## Ni2SnSb in P-6m2, neutral Ni vacancy, 32-atom cell
HSE06 hybrid DFT results
DOS within ~0.4 eV of E_F: 0.377 states/eV per atom

## Pb2GeBr6 in P-31m, sheet, 2-layer-thick film
r2SCAN+rVV10 results
conduction band minimum below the vacuum level: 4.00 eV

## LaBrI2 in P21/m
SOGGA results
remark: doubtful: it includes the strain energy of another functional's geometry
heat of formation: -1.89 eV atom⁻¹

## KLi6BiO6 in R-3m, neutral vacant oxygen site, 28-atom simulation cell, with respect to the elemental phases
SevenNet-0 (machine-learned potential) results
E_f: 2.82 eV

## CaMg4Ge3 in P4/mmm
rVV10 results
calculated energy band gap: 0.00 eV

## ordered PdSi0.5Ge2.5P2 in P1
DFT (PBEsol) results
DOS within ~0.4 eV of E_F: 0.149 states/eV per atom
energy relative to the composition-weighted average of PdSi3P2 and PdGe3P2 in their P1 forms: 15.63 meV atom⁻¹

## Sn4BiTe5(110) surface in I4/m, 7.0 Å thick film
BEEF-vdW results
work function Φ: 3.94 eV

## TiSn3S2Se6 in Cm
rVV10 results
heat of formation: -0.52 eV atom⁻¹

## V3Mn2Co in P4/mmm, neutral manganese-on-cobalt antisite, 24-atom host supercell
SOGGA results
DOS within ~0.4 eV of E_F: 0.786 states/eV per atom
spin polarization near E_F: 25.11 %
total spin moment m_s of the cell: 4.999 μ_B
maximum atom-resolved spin moment: 1.208 μ_B

## ordered In0.4Al0.6P in C2
r2SCAN meta-GGA results
heat of formation: -0.60 eV atom⁻¹

## SnGe2(001) surface in I41/amd, H-terminated 9.0 Å slab
DFT (PBEsol) results
ionization potential: 4.55 eV

## Mg2CdO3 in Cc, neutral vacant oxygen site (site 1 of 3), 36-atom simulation cell, with respect to the elemental phases
DFT (PBEsol) results
E_f: 3.64 eV

## Hf2PtS2Se4 in Cm
r2SCAN+D3(BJ) results
effective mass of electrons: 1.48 m_0

## Pd5AuInSb in Amm2
DFT-LDA results
atomic volume: 15.8 Å³/atom

## MnZnGa2 in P4/mmm, magnesium-for-manganese substitution, 1/8 substitution
DFT (PBEsol) results
lattice parameter a: 3.879 angstrom
c-axis length: 3.777 angstrom
average distance from the dopant site to its 12 nearest neighbors: 2.774 angstrom
relative change in volume per atom: 2.377 %

## Mg2YPt9 in P4/mmm, indium-for-magnesium substitution, 1/4 substitution
r2SCAN meta-GGA results
DOS within ~0.4 eV of E_F: 0.712 states/eV per atom